With PBEsol, we obtain for AlBP2 (P3m1) (-3% uniaxial strain along [1-100]) a mean transverse strain of 0.562 %.

With PBE+D3(BJ), we obtain for hexagonal C2 Ge1 Si1 (P-6m2) (under uniaxial strain of -2% in the [1-100] direction) a mean transverse strain of 0.293 %.

Calculations on tetragonal Al2 P1 Sb1 (P-4m2) (under uniaxial strain of +1.5% in the [001] direction) with PBEsol yield a mean transverse strain of -0.486 %.

Calculations on 2H-LiNbS2 (P63/mmc) (-1.5% uniaxial strain along [0001]) with PBEsol yield a mean transverse strain of 0.257 %.

With r2SCAN, we obtain for tetragonal Al3 B1 N2 P2 (P-4m2) (under uniaxial strain of +0.8% in the [001] direction) a mean transverse strain of -0.254 %.

Calculations on AlB2-type vanadium diboride (P6/mmm) (under uniaxial strain of +0.75% in the [11-20] direction) with PBEsol yield a mean transverse strain of -0.134 %.

With PBEsol, we obtain for rhombohedral Al1 Ga1 N2 (R3m) (under uniaxial strain of +0.5% in the [1-100] direction) a mean transverse strain of -0.124 %.

With PBEsol, we obtain for trigonal Al3 Pt2 (P-3m1) (under uniaxial strain of +0.5% in the [0001] direction) a mean transverse strain of -0.133 %.

With PBEsol, we obtain for trigonal Be1 S2 Zn1 (P3m1) (under uniaxial strain of +2% in the [0001] direction) a mean transverse strain of -0.433 %.

Calculations on rhombohedral Ga1 In1 N2 (R3m) (under uniaxial strain of -1.5% in the [0001] direction) with PBEsol yield a mean transverse strain of 0.387 %.

With PBEsol, we obtain for trigonal Al2 As2 In1 P1 (P3m1) (under uniaxial strain of -0.75% in the [1-100] direction) a mean transverse strain of 0.202 %.

Calculations on MgGeN2 (R-3m) (-0.8% uniaxial strain along [0001]) with PBEsol yield a mean transverse strain of 0.080 %.

With PBEsol, we obtain for alpha-LiAlO2 (R-3m) (-3% uniaxial strain along [0001]) a mean transverse strain of 0.231 %.

With PBEsol, we obtain for tetragonal rutile tin dioxide (under uniaxial strain of -0.5% in the [001] direction) a mean transverse strain of 0.183 %.

Calculations on tetragonal Al1 In2 N3 (I-4m2) (under uniaxial strain of +3.6% in the [001] direction) with PBEsol yield a mean transverse strain of -1.341 %.

Calculations on trigonal Al2 Ga1 P2 Sb1 (P3m1) (under uniaxial strain of +2% in the [0001] direction) with PBEsol yield a mean transverse strain of -0.392 %.

With PBEsol, we obtain for tetragonal Al2 Ga1 N4 Sc1 (P4mm) (under uniaxial strain of +1% in the [001] direction) a mean transverse strain of -0.289 %.

With PBEsol, we obtain for tetragonal Al3 Ga1 N4 (P-4m2) (under uniaxial strain of +1% in the [001] direction) a mean transverse strain of -0.348 %.

With PBEsol, we obtain for beta-cristobalite silica (I-42d) (under uniaxial strain of +1% in the [001] direction) a mean transverse strain of -0.325 %.

Calculations on trigonal Al1 As2 Ga1 (P3m1) (under uniaxial strain of +1.2% in the [0001] direction) with PBEsol yield a mean transverse strain of -0.224 %.

Calculations on hexagonal close-packed silver (under uniaxial strain of +2% in the [1-100] direction) with PBEsol yield a mean transverse strain of -0.695 %.

Calculations on hexagonal lithium arsenide (P6_3/mmc) (under uniaxial strain of +1% in the [0001] direction) with PBEsol yield a mean transverse strain of -0.032 %.

Calculations on shandite Ni3Sn2S2 (under uniaxial strain of +2.4% in the [0001] direction) with PBEsol yield a mean transverse strain of -0.765 %.

With PBEsol, we obtain for rhombohedral calcium cyanamide (R-3m) (under uniaxial strain of +1.5% in the [0001] direction) a mean transverse strain of -0.585 %.